Computed values

According to ωB97X-D3(BJ), gaseous CrBr4⁻ (quartet, anion of: chromium tetrabromide) has a shortest Cr–Br bond length (central atom to ligand) of 2.337 Å, a max. central atom-ligand distance d(Cr-Br) of 2.377 Å, a smallest Br–Cr–Br valence angle of 104 deg and a max. bond angle Br-Cr-Br of 133 deg.